PBEsol gives Au2Bi2YEuCeCaO12 (P1, triclinic) a volume of 14.2 Å^3/atom.